First-principles data

Calculations on SiH2Cl adsorbed on Ni/Si-terminated NiSi(111) precovered with 1.9 dmap per nm² (1.54 nm² cell, dmap: 1-dimethylamino-2-propoxide) with rev-vdW-DF2 (remark: this method missed its lab check on clean surfaces; the layer has a lower arrangement that the search missed) yield a formation energy (gas-phase references: SiH4, HCl, H2) of -1.71 eV.

With DFT (r2SCAN), we obtain for a Ga atom (bonded to 4 O; 3.65 Å from the defect) at an O vacancy (charge 0; the missing O was bonded to 2 Ga and 2 Zn; nearest metals Zn at 1.5 Å, Ga at 1.5 Å, Zn at 2.3 Å, Ga at 2.3 Å and Ga at 3.5 Å) in In-Ga-Zn oxide (amorphous, 1:3:2 metal atomic ratio) (remark: not checked against measurements; a learned potential made the glass; with the core hole its sign may differ) an initial-state ΔBE(Ga 1s) vs. the Ga mean in the defect-free film of 0.00 eV and an initial-state Ga 1s core-level binding energy shift relative to the same atom in the defect-free structure of 0.09 eV.

With DFT (r2SCAN), we obtain for Al on Ti's site next to Y on Ti's site in anatase TiO2 (I41/amd) (charge 0) (remark: such values missed their lab check, which had only other elements) a Ti 2p binding energy shift relative to defect-free bulk in the initial-state approximation (single atom 2.8 Å from the defect centre) of -0.51 eV and an initial-state Ti 2p core-level binding-energy shift relative to the perfect crystal, averaged over 2 atoms 3.5 Å from the defect center of -0.08 eV.

Calculations on a Be substitutional on C in 4H-carborundum (P63mc) (4H polytype, charge -1, spin 1/2, on the quasi-cubic site of C, about Cs symmetry, nucleus: C with 4 Si at 1.86 to 1.90 Å, 3.19 Å from the atom with the most spin, mean of 2 alike) with PBEsol on HSE06 geometries yield an isotropic ¹³C hyperfine coupling constant of 2.90 MHz, an anisotropic ¹³C HFC A_aniso (A∥ = A_iso + 2A_aniso) of 1.89 MHz and a Voronoi spin population of the atom of 0.016 electrons.

With CCSD(T)//ωB97X-D3(BJ), we obtain for gaseous WO (name: tungsten monoxide) (remark: includes a large, rough spin-orbit shift; a ground state's spin is unsure) an adiabatic electron affinity (EA_a) of 0.93 eV.

Calculations on the gas-phase insertion TaH3Cp2 + SiF2 → TaH2(SiHF2)Cp2 with ωB97M-V//ωB97X-D3(BJ) yield an Eckart tunnelling factor κ at 100 °C for the highest TS of 1, an Eckart tunnelling factor κ at 200 °C for the highest TS of 1, an Eckart tunnelling factor κ at 300 °C for the highest TS of 1 and an Eckart tunnelling factor κ at 400 °C for the highest TS of 1.

Calculations on a N substitutional on O paired with a Ti substitutional on Zr in baddeleyite (zirconium(IV) oxide) (charge 0, spin 1/2, on the O site with 3 Zr at a mean 2.09 Å, about C1 symmetry, nucleus: O with 3 Zr at 2.14 to 2.23 Å and 1 Ti at 2.35 Å, 2.91 Å from the atom with the most spin) with hybrid DFT (HSE06) (remark: this charge is never the stable one) yield an oxygen-17 hyperfine interaction tensor eigenvalue closest to zero of -5.19 MHz, a principal component of A(¹⁷O) with the second-largest magnitude of -5.26 MHz, a largest-magnitude principal value of the ¹⁷O hyperfine tensor of -14.1 MHz and a core spin-polarisation contribution to A_iso(¹⁷O) of 2.17 MHz.

With ωB97X-D3(BJ), we obtain for the reactant complex of the gas-phase protolysis MoCp2Cl2 + HCOOH → Mo(HCOO)CpCl2 + CpH (2S+1 = 1) a H–C distance (bond formed in the reaction) of 3.40 Å and a Mayer bond order for the hydrogen–carbon bond established in the course of the reaction of 0.00.

Calculations on an N atom (bonded to 4 Ga at 1.91 to 1.99 Å; 2.1 Å from the defect's centre; 1.5 Å into the GaN from the interface at the Ga face (0001) of GaN) at a Ga dangling bond (backed by three N) with added O (charge -1; 0.2 Å into the GaN from the interface at the Ga face (0001) of GaN) in a stack of SiO2 on the polar planes of GaN with hybrid DFT (HSE06) (remark: one small model of the interface) yield a N IAO charge (ground state) of -0.88 e.

With DFT (r2SCAN), we obtain for Zr diffusion by exchange with a vacancy in trimolybdenum silicide (Pm-3n) (substituting for Mo, as a complex with a vacant Mo site) a net atomic charge of Zr from Bader analysis, lowest-energy state of 1.42 e, a Zr magnetic moment in the lowest-energy configuration of 0 μB, a relaxation volume in the lowest-energy state of -0.8 Å^3, a shortest Zr–Si interatomic distance in the most stable configuration of 2.69 Å and a shortest Zr–Mo interatomic distance in the most stable configuration of 2.76 Å.

With HSE06 on r2SCAN geometries, we obtain for a Zn atom (neighbours O at 1.87, 1.92, 2.03 and 2.48 Å; nearest metal In at 2.77 Å; 2.54 Å from the defect) at an O vacancy (charge +2; the missing O was bonded to 4 Zn; nearest metals Zn at 2.2 Å, Zn at 2.4 Å, Zn at 2.5 Å, Zn at 2.8 Å and Zn at 3.5 Å) in amorphous In-Zn oxide (In:Zn = 1:3) (remark: such values missed their lab check; a learned potential made the glass; the sign means little, as η is near 1) a ⁶⁷Zn quadrupole coupling C_Q (eQV_zz/h) of 40.7 MHz and an asymmetry parameter η of the electric field gradient tensor of 0.92.

With HSE06-D3//r2SCAN+rVV10, we obtain for Mo(CO)6 on the GaN(0001) surface with 3/4 ML NH2 and 1/4 ML NH3 on the top Ga atoms (intact molecule, surface coverage 0.95 nm^-2) (remark: not checked against measurements; the slab has an unscreened polarization field) an adsorbate binding energy Eb (more negative = stronger binding) of -0.50 eV.

With DFT (r2SCAN), we obtain for Hf on In's site next to a vacancy of In in zinc-blende InP (F-43m) (in the lowest form on its migration path) (remark: this method missed its lab check) a lowest eigenvalue of the elastic dipole tensor in charge state -2, with the Fermi level at the VBM (positive for lattice expansion) of -8.7 eV, an intermediate principal value of the elastic dipole tensor (positive = expansive) for charge state -2, Fermi level at the VBM of -8.1 eV and a P1 in the -2 charge state for EF = Ev (elastic dipole principal values ordered P1 ≥ P2 ≥ P3, positive for dilatation of the crystal) of -7.7 eV.

Calculations on a Hg substitutional on Si in β-trisilicon tetranitride (charge -3, spin 1/2, about Cs symmetry, nucleus: N with 3 Si at 1.74 to 1.76 Å, 3.15 Å from the atom with the most spin) with r2SCAN on HSE06 geometries (remark: this charge is never the stable one; in a test radical the isotropic part was over 25% off the all-electron value) yield an a_iso(¹⁴N) of 6.90 MHz and a nitrogen-14 anisotropic hyperfine parameter (A∥ − a)/2 of 2.15 MHz.

Calculations on the reaction CH3CH2I* → CH2CH2I* + H* on Ir(111) precovered with 2.9 CH2CHCH2 per nm² (1.03 nm² cell) with rev-vdW-DF2 (remark: not checked against measurements; the layer rearranges into a higher form than its reference, and a lower one may exist) yield an energy of reaction with all species adsorbed separately of 0.03 eV.

Calculations on GaN:Ti (P63mc, [Ti] = 1.2×10²¹ cm⁻³, 2.78% of Ga sites) (periodic neutral dopants, r2SCAN lattice of the undoped material, dopant site symmetry m, SOC not included) with TASK on r2SCAN geometries (remark: not checked against measurements; another form is close in energy, and other methods may prefer it; dopant states pin the Fermi level, so the carrier count is an estimate) yield an EF relative to the CB edge of 0.275 eV.

With rev-vdW-DF2, we obtain for the band of the rock of CH3 bonded to three Ru (the lower in wavenumber of 2 such; one mode per cell) at the reacting site after the step AlMe2(OiPr) → AlMe(OiPr)* + Me* on uncovered (0001) face of ruthenium (1.0 nm² supercell) (remark: such values missed their lab check in r2SCAN+rVV10; the product may have lower forms) a harmonic wavenumber of 441 cm-1.

With DFT (r2SCAN), we obtain for substitutional P at the Σ5(210)[001] symmetric tilt grain boundary in fcc Cu (0.14 nm² of GB area per P atom, stretched perpendicular to the GB plane at 0 K, in-plane lattice parameters fixed, bicrystal of 30 sites, 3.6 Å minimum width, GBs 12 Å apart, strain measured from the undoped bicrystal length, tension taken as positive) (remark: not fully relaxed) a normal stress at 21% strain of 9.6 GPa.

With r2SCAN on HSE06 geometries, we obtain for a Hf substitutional on Al paired with an Al vacancy defect in w-aluminium nitride (charge -1, spin 1/2, about C1 symmetry, nucleus: Al with 4 N at 1.87 to 1.89 Å, 1.89 Å from the atom with the most spin) (remark: the isotropic part lacks core polarization) a ²⁷Al isotropic hyperfine coupling constant of -25.7 MHz and a ²⁷Al anisotropic hyperfine constant b (A∥ = a + 2b) of 1.01 MHz.

Calculations on a Zn atom (bonded to 4 O; 2.37 Å from the defect) at interstitial H (charge +1; as a hydroxyl; nearest metals Zn at 2.2 Å, Zn at 2.4 Å, Zn at 2.4 Å, Zn at 2.7 Å and In at 2.7 Å) in amorphous In-Zn oxide (In:Zn = 1:5) with LAK on r2SCAN geometries (remark: such values missed their lab check; a learned potential made the glass; includes a lasting rearrangement of the glass) yield a ⁶⁷Zn quadrupole coupling C_Q (eQV_zz/h) of 16.4 MHz.

With r2SCAN on r2SCAN+rVV10 geometries, we obtain for a C atom (bonded to H and 2 C) of intact adsorbed NiCp2 on clean RuAl(110) (adsorbed at an areal density of 1.00/nm²) (remark: partly dissociated, with a bond stretched by over 18%) a ground-state QTAIM charge of C of -0.11 e, a Bader atomic charge q(C) in the core-hole final state, hole charge counted of -1.24 e and an extra electrons in the adsorbate's Bader volumes with the core hole relative to the ground state (overestimate of charge transfer) of 0.81.

Calculations on a F substitutional on O paired with an O vacancy defect in B1 magnesium monoxide (most stable configuration on the diffusion path) with DFT-PBEsol (remark: the pair may not be bound; not checked against measurements) yield a relaxation volume ΔV_rel of the +3 charge state, Fermi energy at the valence band edge of 11.2 Å^3 and a trace of the relaxation volume tensor for q = +3, EF at the CBM of 40.5 Å^3.

With hybrid DFT (HSE06), we obtain for Si on Ga's site next to Si on Ga's site in zinc-blende GaP (F-43m) (charge +1, spin 1/2, about C2v symmetry, nucleus: P with 4 Ga at 2.34 to 2.36 Å, 5.9 Å from the atom with the most spin, mean of 2 alike) (remark: the isotropic part lacks core polarization) an A_iso(³¹P) of 89.7 MHz and a ³¹P dipolar HFC A_dip (A∥ = A_iso + 2A_dip) of 3.95 MHz.

With DD-r2SCAN, we obtain for Cu on Ga's site next to Si on As's site in zinc-blende GaAs (F-43m) (in its lowest form at each charge) a relaxation volume ΔV_rel of the -1 charge state, Fermi energy at the valence band edge of -7.0 Å^3, a trace of the relaxation volume tensor for q = -1, EF at the CBM of -25.3 Å^3, a sensitivity of the defect formation energy to biaxial tensile strain in the (001) plane, charge state -1, electron chemical potential at the VBM of 38 meV/%, a dE_f/dε for uniaxial stress ∥ [110] (ε > 0 in tension, q = -1, EF = E_VBM, min. over orientations) of -27 meV/% and a max. dE_f/dε over orientations (uniaxial stress ∥ [110], tensile ε > 0, q = -1, EF = E_VBM) of 64 meV/%.